| formula | space group | functional | remark | E_rel (reference: P-4m2 ordering, 44% unlike pairs) [meV atom⁻¹] |
|---|---|---|---|---|
| In3P2As | #119 | SCAN+rVV10 | doubtful: it includes the strain energy of another functional's geometry | 0.069 |